C on O's site in beta-Ga2O3 (C2/m) (charge +3, spin 1/2, on the O site with 3 Ga at a mean 1.91 Å, about C1 symmetry, nucleus: O with 1 C at 1.37 Å and 2 Ga at 1.94 to 2.20 Å, 1.37 Å from the atom with the most spin) was studied in HSE06 (remark: this charge is never the stable one), where its isotropic part of the ¹⁷O hyperfine tensor equals -8.38 MHz, its uniaxial hyperfine constant b of the oxygen-17 nucleus (A∥ = a + 2b) equals -14.9 MHz, its eQV_zz/h at the ¹⁷O nucleus equals -6.80 MHz, its EFG asymmetry parameter η equals 0.89, its site spin magnetisation (Voronoi-cell integration) equals 0.081 electrons and its net s-electron spin within the atom's projector augmented-wave sphere equals 0.001 electrons.
aqueous-phase scission of the indium–phosphorus bond in In(OH)2(H2O)-PH2 (a molecular model for InP) by HF (no further explicit waters, etchant at 1 mol/L, a path on which the metal first binds the new group) was studied in PBE0-D3(BJ)/SMD//B3LYP-D4 (remark: this method missed its lab check; includes the metal's uptake of water; the metal may hold too few waters), where its reactant-complex free energy at 25 °C, referenced to the free reactants equals -34.4 kJ/mol, its Gibbs energy of the first transition state relative to the separated reactants (2 H transfers, 25 °C) equals 47.3 kJ/mol, its Gibbs energy of the first intermediate relative to the separated reactants (with the bond whole and no new group other than water on the metal, 25 °C) equals 16.4 kJ/mol, its free energy of the second transition state (In–F bond formation and hydrogen transfer) with respect to the isolated reactants at 25 °C equals 44.2 kJ/mol, its relative free energy of the bond-intact second intermediate bearing a new non-aqua ligand on the metal (25 °C, sum of isolated reactants set to zero) equals -0.7 kJ/mol and its Gibbs free energy of TS3 (In-P bond cleavage) relative to the separated reactants at 25 °C equals 18.9 kJ/mol.
Within RPBE, a single Co adatom on Ru(0001) with a quarter monolayer of S (remark: not checked against measurements; the added element's arrangement is assumed) is found to have an Ea for hopping along the fast-diffusion direction of 0.313 eV.
a single Ir atom adsorbed on the Mo(110) surface at a biaxial tensile strain of 3% was studied in transition-state theory on RPBE with r2SCAN+rVV10's prefactor (remark: not checked against measurements), where its single-path hopping rate in the most favourable direction at 25 °C equals 2.3 s⁻¹, its single-path hopping rate in the most favourable direction at 100 °C equals 520 s⁻¹, its single-path hopping rate in the most favourable direction at 250 °C equals 240000 s⁻¹ and its single-path hopping rate in the most favourable direction at 400 °C equals 7.4e+06 s⁻¹.
Within HSE06, interstitial Al in ZrO2 (P42/nmc) (remark: a lower state may be missing; a further charge may be stable; this method missed its lab check) is found to have a max. stable charge state q of 3 e and a lowest stable defect charge state of 0.00 e.
Within r2SCAN, a regular Si-O bond near the interface of SiO2 on Si0.75Ge0.25(001) strained to Si (0.6 Å into the Si0.75Ge0.25 from interface 1, total charge 0, reaction: Si-O + H2 → Si-H + H-O) (remark: one path at one site in one model; the reactants have a lower arrangement; not checked against measurements) is found to have an ETS − EIS of 2.35 eV and a reaction energy (negative = exothermic) of 1.75 eV.
the gas-phase dissociation In(EtCp)Me⁺ → InMe⁺ + EtCp was studied in ωB97M-V//ωB97X-D3(BJ) (remark: not checked against measurements), where its dissociation energy D_0 equals 2.87 eV.
m-HfO2 (space group P21/c) with substitutional La at 12.5% and Ge at 6.25% of cation sites plus charge-compensating vacancies at 3.12% of O sites (fully relaxed, single Hf26La4Ge2O62 SQS) was studied in PBEsol (remark: not checked against measurements), where its orientationally averaged ε∞ equals 4.91.
the gas-phase reaction Si(OEt)4 + H2S → Si(OEt)3(SH) + EtOH was studied in transition-state theory on PBE0-D3(BJ) (remark: not checked against measurements; the barrier from the reactants' complex may be much higher), where its common logarithm of the pseudo-unimolecular rate constant in s⁻¹ at 200 °C with the co-reactant at 100 Pa equals -10.8, its common logarithm of the pseudo-unimolecular rate constant in s⁻¹ at 300 °C with the co-reactant at 100 Pa equals -8.6 and its common logarithm of the pseudo-unimolecular rate constant in s⁻¹ at 400 °C with the co-reactant at 100 Pa equals -7.0.
Within r2SCAN, an O atom (bonded to 2 In, 1 Ga and 1 Zn; 3.79 Å from the defect) at an O vacancy (charge +2; the missing O was bonded to 1 In, 1 Ga and 2 Zn; nearest metals Ga at 2.0 Å, Zn at 2.1 Å, Zn at 2.2 Å, In at 2.4 Å and Ga at 3.5 Å) in amorphous InGaZnO4 (a-InGaZnO4) (remark: not checked against measurements; a learned potential made the glass; without the cell's charged background, about 0.2 eV higher per unit of positive charge; with the core hole its sign may differ) is found to have an initial-state O 1s core-level shift (CLS) from the mean O binding energy in the defect-free film of 0.89 eV and a change in the atom's initial-state O 1s binding energy on introducing the defect of 0.09 eV.
Within HSE06, B on Si's site next to Ga on Si's site in diamond cubic Si (Fd-3m) (charge -1, spin 1/2, about C3v symmetry, nucleus: B with 3 Si at 2.05 Å and 1 Ga at 2.32 Å, part of the defect and with the most spin) (remark: probably depends on the cell's size; in a test radical the isotropic part was over 25% off the all-electron value) is found to have an a_iso(¹¹B) of 17.9 MHz and an axial part b of the boron-11 hyperfine tensor (where A∥ = a + 2b) of 14.3 MHz.
Within ωB97X-D3(BJ), gaseous SeCl(NHMe) (name: chloro(methylamido)selenium) is found to have a r(Se-Cl) of 2.199 Å, a r(Se-N) of 1.780 Å and a Cl–Se–N angle of 103 degrees.
scandium-doped wurtzite AlN (16.7% of cation sites) (fully relaxed, one Al40Sc8N48 SQS, lowest unconstrained polarization switching pathway found for 48 f.u.) was studied in HSE06 on r2SCAN+rVV10 geometries, where its calculated band gap (at the transition state) equals 4.7 eV.
Within LC-ωPBE-D3(BJ)/SMD//B3LYP-D4, aqueous-phase scission of the indium–arsenic bond in In(OH)2(H2O)-AsH2 (a molecular model for InAs) by HF (3 additional explicit water molecules, 1 M etchant, pathway in which the metal first binds the incoming group) (remark: this method missed its lab check; the metal has fewer neighbors than in many solids, so may react far more easily than its film; the metal may hold too few waters; ωB97M-V's barriers on metals are below measured ones) is found to have a ΔG‡(25 °C, largest rise from reactants or any earlier minimum, incl. off-path) of 81.4 kJ/mol and a common logarithm of the transition-state theory (TST) rate per bond per second in 1 molar etchant at 25 °C of -1.5.
An In atom (bonded to 6 O; to 5 O without the defect; 3.65 Å from the defect) at an O vacancy holding one H (charge -1; as H on metal; the missing O was bonded to 3 In; nearest metals In at 1.8 Å, In at 1.9 Å, In at 2.2 Å, In at 3.5 Å and In at 3.5 Å) in amorphous In2O3 (a-In2O3) was studied in r2SCAN (remark: not checked against measurements; a learned potential made the glass; it may ionize in a larger cell; metals trap two of the electrons, and in HSE06 such forms are almost never as stable as charge +1; without the cell's charged background, about 0.2 eV higher per unit of positive charge; with the core hole its sign may differ), where its initial-state In 1s core-level shift (CLS) from the mean In binding energy in the defect-free film equals -0.01 eV and its change in the atom's initial-state In 1s binding energy on introducing the defect equals -0.04 eV.
Within r2SCAN-D4/SMD//B3LYP-D4 with 12 explicit outer waters, the aqueous equilibrium [Fe(H2O)6]³⁺ + H2P2O7²⁻ ⇌ [Fe(H2P2O7)(H2O)4]⁺ + 2 H2O (ligand, in any protonation state: pyrophosphate) (remark: the same calculation in ωB97M-V/SMD missed its lab check; the method's mean absolute error on like measurements is 1.9 log units) is found to have a log10 of the stability constant at 25 °C of 6.7.